{"compound": "silver nitrate (AgNO₃)", "space_group": "R3m", "method": "GW (G₀W₀@PBE)", "computed min. direct gap [eV]": 4.765}